First-principles data

TASK predicts that LaBS3 in P21/m has a harmonic mean of the directional hole effective masses of 0.595 m₀.

HSE06 hybrid DFT predicts that the (0 0 1) face of In2PdZr in Cmcm (6.9 Å slab) has a calculated energy band gap of 0.00 eV.

r2SCAN+rVV10 predicts that the (1 1 0) face of PdRb2F3Br in Amm2 (5.4 Å slab) (remark: doubtful: the cells may differ in a second way, such as a distortion that only some of them made, so their differences needn't come from the stated change) has an ionization potential of 4.98 eV.

HISS gives the (110) surface of CdHgS2 in I-42d (6.2 Å film) (remark: doubtful: it includes the strain energy of another functional's geometry) a specific surface energy of 0.38 J/m2.

PBEsol+D3(BJ) predicts that the (010) surface of MgCd3SSe3 in Cm (4.2 Å film) has an electron affinity (EA) of 3.55 eV.

MACE-MPA-0 (machine-learned potential) predicts that neutral H in an interstitial position in SnCaNa2Br6 in R3 (supercell size: 30 atoms, reference: pure elements) has an energy of formation of 1.43 eV.

HSE06 hybrid DFT gives Ge substituting for Ga in Ag2Ga2SSe3 in C2 (1 in 8) (remark: doubtful: it includes the strain energy of another functional's geometry) a substitution energy E_sub of 2.12 eV.

PBEsol+SOC predicts that Ba2SrIrO6 in C2/m has a total magnetic moment per atom of 0.22 μB per atom.

r2SCAN meta-GGA predicts that the (11-20) face of K2RbCs3Sb2 in P3m1 (15.4 Å slab) has an electron affinity (EA) of 2.01 eV.

HSE03 gives a neutral Y-site vacancy (site 1 of 3) in Y5CN4 in R-3m (30 atoms per supercell) a density of states N(E) averaged over approximately EF ± 0.4 eV of 0.505 states/eV per atom.

PBEsol+U predicts that substitutional Cr on the Sc site in delafossite CuScO2 in R-3m (substituted fraction x = 1/7) has a total spin moment per cell of 3 Bohr magnetons and a largest on-site spin moment of 2.628 Bohr magnetons.

HSEsol gives the (010) surface of CuIn3 in P21/m (7.9 Å film) a calculated energy band gap of 0.00 eV.

SG4 gives the (0 1 0) face of Al2InAsSb2 in Imm2 (12.9 Å slab) an electron affinity (EA) of 4.13 eV.

OFR2 predicts that Mn4Cr3Ru in Pmmm (remark: doubtful) has a density of states N(E) averaged over approximately EF ± 0.4 eV of 0.877 states/eV per atom, a spin polarization P close to the Fermi level of 48.74 % and a largest on-site spin moment of 2.974 Bohr magnetons.

TASK predicts that Sr3BaSb2O in I4mm has a me* of 0.27 m₀.

rVV10 gives substitutional Bi on the Se site (site 5 of 5) in Al3Ga5Te3Se5 in P3m1 (substituted fraction x = 1/15) a substitution energy E_sub of 1.72 eV.

HSE06 hybrid DFT gives the (1 0 1) face of Pt2Rh4Sc2B in I4/mmm (9.2 Å slab) (remark: doubtful: it includes the strain energy of another functional's geometry) a specific surface energy of 2.19 J/m2.

r2SCAN meta-GGA gives substitutional Sr on the Mg site in chalcopyrite magnesium silicon phosphide in I-42d (substituted fraction x = 1/10) a substitution energy E_sub of 0.16 eV.

HSE06 hybrid DFT predicts that Au4K4Se7S in Imm2 has a mean interatomic distance between sulfur and its 2 nearest neighbouring atoms of 2.371 Å.

HSE06 hybrid DFT predicts that substitutional Sn on the Pb site (site 3 of 3) in TiHf3Pb4O12 in Pm (substituted fraction x = 1/8) has a calculated largest eigenvalue gap in the neighborhood of the Fermi level of 3.433 eV and a calculated gap between the highest occupied and lowest unoccupied levels of 3.433 eV.

BEEF-vdW gives InRbPo in P2_1/m a density of states N(E) averaged over approximately EF ± 0.4 eV of 0.101 states/eV per atom.

r2SCAN meta-GGA predicts that the (1 1 0) face of Pb3SSeTe in C2/m (12.4 Å slab) has an electron affinity (EA) of 3.54 eV.

GGA-PBEsol predicts that substitutional C on the Ge site in Bi2Ge3O9 in P6_3/m (substituted fraction x = 1/6) has a substitution energy E_sub of 2.10 eV.

r2SCAN meta-GGA gives GaY3Si3 in Imm2 a density of states N(E) averaged over approximately EF ± 0.2 eV of 0.377 states/eV per atom.

r2SCAN+D3(BJ) gives SnV2HfS8 in Pm a density of states N(E) averaged over approximately EF ± 0.4 eV of 0.361 states/eV per atom, a spin polarization P close to the Fermi level of 77.57 % and a largest on-site spin moment of 1.241 Bohr magnetons.

BLYP predicts that the (0 1 0) face of AgLaBaS3 in P2_1/m (8.5 Å slab) (remark: doubtful: it includes the strain energy of another functional's geometry) has a specific surface energy of 0.60 J/m2.

r2SCAN+D3(BJ) predicts that CrTa2S5Se in Cm has a total magnetic moment per atom of 0.22 μB per atom.

GGA-PBEsol predicts that the (11-20) face of LuCsTe2 in R-3m (6.6 Å slab) has a calculated lowest direct band-gap energy E_dir of 1.085 eV.

HISS gives the (1 1 0) face of silver astatide in F-43m (14.1 Å slab) (remark: doubtful: the cells may differ in a second way, such as a distortion that only some of them made, so their differences needn't come from the stated change) a calculated lowest direct band-gap energy E_dir of 2.053 eV.

GGA-PBEsol gives substitutional Co on the Ni site in NiPt7 in Fm-3m (substituted fraction x = 1/4) (remark: doubtful) a total spin moment per cell of 9.185 Bohr magnetons.

GGA-PBEsol predicts that ScPtIn2 in C2/m has an a of 6.333 Å, a unit-cell parameter b of 6.333 Å and a lattice parameter c of 8.530 Å.

DFT-LDA predicts that the (1 0 0) face of Cd5S2Se3 in Imm2 (4.2 Å slab) (remark: doubtful: it includes the strain energy of another functional's geometry) has a specific surface energy of 0.46 J/m2.